Calculated properties

Compound; Space group; Method; Density [g/cm³]; Energy above competing phases [meV/atom]; Cohesive energy [eV/atom]; States at Fermi level [per eV per atom]
Au4Pt; R-3m; r2SCAN meta-GGA; 19.18; 10; 3.83; 0.36